First-principles data

ordered ZnTe0.375Se0.625 (Cm) by PBEsol+D3 (remark: doubtful: it includes the strain energy of another functional's geometry) -> mixing energy relative to ZnTe and ZnSe in the R-3m structure 9.591 meV atom⁻¹